Calculated properties

Formula, Space group, Functional, Result
Cr₂Pd₉Zn, P4/mmm, r2SCAN, mean atomic volume 14.7 Å3/atom
Pb2MnI6, P-31m, r2SCAN+U+rVV10 shifted to the HSE06 gap, refractive index at 589 nm (E ⊥ c) 2.58; c-axis refractive index at 589 nm 2.45
Cs₄ZrO₄, P2₁/c, HSE06, calculated E_g^dir 4.36 eV; calculated energy gap including spin-orbit interaction 4.33 eV
Y2RuAu, P4/mmm, r2SCAN, "hyperbolic window width 0.00 eV; mean ε2 over 800–2500 nm (interband only, no Drude term) 24"
Pd₅Se, C2/m, r2SCAN, C11 248 GPa; C12 109 GPa; C13 121 GPa; C22 227 GPa; C23 139 GPa; C33 204 GPa
Y4NiRu3, I4/mmm, r2SCAN, shear modulus 49.0 GPa; elastic modulus 128 GPa; lateral contraction ratio ν 0.30; density 7.65 g/cm^3; bulk modulus 109 GPa; universal elastic anisotropy index 0.22
FeCoSn2, P2/m, r2SCAN, mean atomic volume 17.7 Å3/atom
Ti₄CP₂N, P3̄m1, r2SCAN, PDOS(E_F) of titanium 3d orbitals per eV per atom of Ti 0.73; PDOS(E_F) of carbon 2p orbitals per eV per atom of C 0.067; PDOS(E_F) of phosphorus 3p orbitals per eV per atom of P 0.14; PDOS(E_F) of nitrogen 2p orbitals per eV per atom of N 0.050